Computed values

| formula | symmetry | case | theory | remark | result |
|---|---|---|---|---|---|
| Zr6CN2 | P-31m | (10-10) surface, 19.6 Å film | SOGGA | - | density of states N(E) averaged over approximately E_F ± 0.2 eV 0.988 states/eV per atom |
| tetragonal CaAu2GaGe(100) surface | #129 | 8.6 Å film | r²SCAN | - | specific surface energy 0.9 J/m^2 |
| O′3-type Na3SbCo2O6(010) surface | - | 13.6 Å film | r²SCAN+rVV10 | - | valence band maximum below the vacuum level 3.7 eV |
| trigonal Cs3Cl2Br(10-10) surface | #164 | 12.8 Å film | HISS | - | calculated smallest direct gap 5.091 eV |
| ScAuIn | P-6m2 | (11-20) surface, 11.6 Å film | HISS | - | electron work function 4.3 eV |
| triclinic SrBi2HfS4O2 | #1 | - | r²SCAN | - | m_e* 0.86 m_e |
| rhombohedral Ru5Ni2 | #166 | - | r²SCAN | - | atomic volume 13 Å^3/atom |
| monoclinic Ba2InTe4 | #11 | lanthanum atom occupying a barium lattice site (LaBa) (11-fold site), 1 in 8 | TASK | doubtful | density of states N(E) averaged over approximately E_F ± 0.4 eV 0.116 states/eV per atom |
| monoclinic Ge2Mg2Se2STe | #8 | - | B3LYP | doubtful: it includes the strain energy of another functional's geometry | formation energy referenced to the Cm phases of Ge2Mg2S3Te and Ge2Mg2Se3Te 7.725 meV atom⁻¹ |
| rhombohedral Cs3Rb2AuSb2 | #166 | - | r²SCAN | - | bulk modulus B_0 16 GPa |
| trigonal MgBeZnTe3(11-20) surface | #156 | 6.4 Å film | r²SCAN+D3(BJ) | - | valence band maximum below the vacuum level 5.7 eV |
| rhombohedral Li2MgCoN2 | #160 | - | AM05 | not the ground state | density of states N(E) averaged over approximately E_F ± 0.4 eV 0.470 states/eV per atom; DOS spin polarization near E_F -24.99 %; max. atomic spin moment m_s 1.710 μB |
| La3Cr2N6 | I4/mmm | (101) surface, 3.7 Å film | HISS | doubtful | max. atomic spin moment m_s 1.667 μB |
| Pd2SbTe3 | P-3 | Nb substituting for Sb, 1 in 6 | HSE12 | - | density of states N(E) averaged over approximately E_F ± 0.4 eV 0.335 states/eV per atom |
| tetragonal YTi2Rh3 | #123 | - | MACE-MPA-0 (machine-learned potential) | - | bulk modulus B_0 138 GPa |
| tetragonal NbMo4Pt2Cu | #115 | neutral molybdenum antisite on the niobium site (MoNb), 32-atom cell | GGA-PBEsol | - | density of states N(E) averaged over approximately E_F ± 0.4 eV 0.742 states/eV per atom |
| monoclinic W5MoIr5Cu | #6 | vanadium atom occupying a tungsten lattice site (site 5 of 5), 1 in 10 | r²SCAN | - | substitution energy -0.5 eV |
| rhombohedral Sc8P3S4O | #166 | boron atom occupying a sulfur lattice site (BS) (site 1 of 2), 1 in 8 | GGA-PBEsol | - | substitution energy 3.2 eV |
| LiNbO3-type ZnSnO3 | #161 | beryllium atom occupying a zinc lattice site (BeZn), 1 in 8 | vdW-DF3-opt1 | doubtful: it includes the strain energy of another functional's geometry | substitution energy -1.8 eV |
| Hf2S | P63/mmc | La substituting for Hf, 1 in 16 | vdW-DF-C09 | - | density of states N(E) averaged over approximately E_F ± 0.4 eV 0.462 states/eV per atom |
| trigonal ScPtZn | #157 | neutral vacant zinc site (VZn), 27-atom cell | r²SCAN | - | density of states N(E) averaged over approximately E_F ± 0.4 eV 0.632 states/eV per atom |
| rhombohedral GeSi13 | #146 | neutral interstitial hydrogen atom (H_i), 28-atom cell, Si-rich | GGA-PBEsol | - | E_form 1.4 eV |
| cubic RhSbS | #198 | chlorine atom occupying a sulfur lattice site (ClS), 25% Cl | revTPSS | - | calculated largest energy gap near the Fermi level 0.545 eV; calculated energy gap between occupied and unoccupied states 0.000 eV |
| GdP | Fm-3m | - | r²SCAN | - | atomic volume 24 Å^3/atom |